First-principles data

At the GGA-PBEsol level, Sr/Zr co-substituted wurtzite GaN with cation-site fractions of 12.5% Sr and 12.5% Zr (zero stress, one Ga36Sr6Zr6N48 special quasirandom structure (SQS), single-domain) (remark: not checked against measurements) shows an elastic constant C11 of 235 GPa, an elastic constant C12 of 115 GPa, an elastic constant C13 of 101 GPa, an elastic constant C33 of 239 GPa and an elastic constant C44 of 61 GPa.

At the GGA-PBEsol level, Hf0.5Zr0.5O2 in the polar orthorhombic Pca2_1 structure with La replacing 12.5% and Ce replacing 6.25% of the cations, charge-balanced by vacancies on 3.12% of the O sites (zero external stress, one Hf13Zr13La4Ce2O62 SQS supercell, one domain, index 1 for the long axis and 3 for the polar axis, pointing along P relative to fluorite) (remark: not checked against measurements; the polar phase is strongly distorted) shows an elastic constant C11 of 322 GPa, an elastic constant C22 of 360 GPa, an elastic constant C33 of 356 GPa, an elastic constant C23 of 133 GPa, an elastic constant C13 of 115 GPa and an elastic constant C12 of 128 GPa.

At the r²SCAN level, w-AlN with 25% of the cation sites occupied by Mg and 25% by Zr (dopants filling adjacent c-planes in sequence) (variable-cell relaxation to zero stress, Al24Mg12Zr12N48 supercell, single-domain state) (remark: not checked against measurements) shows an elastic constant C11 of 269 GPa, an elastic constant C12 of 108 GPa, an elastic constant C13 of 115 GPa, an elastic constant C33 of 236 GPa and an elastic constant C44 of 61 GPa.

According to r²SCAN, Ca/Ti co-substituted wurtzite GaN with cation-site fractions of 16.7% Ca and 16.7% Ti (zero stress, one Ga32Ca8Ti8N48 special quasirandom structure (SQS), single-domain) (remark: not checked against measurements) has an elastic constant C11 of 259 GPa, an elastic constant C12 of 125 GPa, an elastic constant C13 of 106 GPa, an elastic constant C33 of 240 GPa and an elastic constant C44 of 69 GPa.

At the LDA level, wurtzite Al0.67Sc0.33N co-doped with Hf on 2.08% of cation sites and C on 2.08% of anion sites (zero stress, one Al31Sc16HfCN47 special quasirandom structure (SQS), single-domain) (remark: not checked against measurements) shows an elastic constant C11 of 307 GPa, an elastic constant C12 of 164 GPa, an elastic constant C13 of 141 GPa, an elastic constant C33 of 175 GPa and an elastic constant C44 of 107 GPa.

At the r²SCAN level, wurtzite GaN co-doped with Zn on 8.33% of cation sites and O on 8.33% of anion sites (zero stress, one Ga44Zn4N44O4 special quasirandom structure (SQS), single-domain) (remark: not checked against measurements) shows an elastic constant C11 of 342 GPa, an elastic constant C12 of 130 GPa, an elastic constant C13 of 96 GPa, an elastic constant C33 of 378 GPa and an elastic constant C44 of 90 GPa.

According to GGA-PBEsol, polar orthorhombic (Pca21) ZrO2 with Sc on 6.25% of the cation sites and compensating vacancies on 1.56% of the O sites (one Zr30Sc2O63 quasi-random supercell as a single-domain (111) film, equibiaxial strain of 0%, Voigt axes set with 1 on the long axis and 3 on the polarization vector counted from the fluorite structure) (remark: not checked against measurements) has an elastic constant C11 of 354 GPa, an elastic constant C22 of 367 GPa, an elastic constant C33 of 368 GPa, an elastic constant C23 of 126 GPa, an elastic constant C13 of 112 GPa and an elastic constant C12 of 144 GPa.

According to GGA-PBEsol, Si-doped wurtzite Al0.75Sc0.25N with Si on 6.25% of cation sites and charge-compensating vacancies on 2.08% of cation sites ((0001) film, biaxial strain ε = -3%, one Al32Sc12Si3N48 quasirandom cell, no domain walls) (remark: not checked against measurements) has an elastic constant C11 of 331 GPa, an elastic constant C12 of 167 GPa, an elastic constant C13 of 122 GPa, an elastic constant C33 of 291 GPa and an elastic constant C44 of 73 GPa.